Computed values

According to DFT (r2SCAN), ordered Re3Fe3Al0.5Ga1.5 [Fmm2, #42] has a mean distance from Al to its 14 nearest neighbours of 2.772 Å.
At the DFT (r2SCAN) level, Al3 Co2 Cu4 Ti1 [Amm2, #38] shows a mean distance from Al to its 14 nearest neighbours of 2.681 Å.